MACE-MPA-0 (machine-learned potential) run on Ni8Cd (I4/mmm) finished: Voigt–Reuss–Hill shear modulus = 73.60 GPa, modulus of elasticity (Hill average) = 193.2 GPa, C11 = 279.3 GPa, C12 = 94.13 GPa, C13 = 141.9 GPa, C33 = 230.5 GPa